DFT results

1. ordered Ta1.25Nb0.75C [Pm, #6]: r²SCAN volume per atom 13.9 A^3/atom
2. As4MnNi4O26Re2Te [P-1, #2]: r2SCAN+U+rVV10 formation energy -1.49 eV/atom
3. Os2Ga5Si [Pc], (111) surface: r²SCAN E_surf 1.10 J/m2
4. CrLaO6Te [P-31c, #163]: r²SCAN magnetic moment 0.00 Bohr magnetons per atom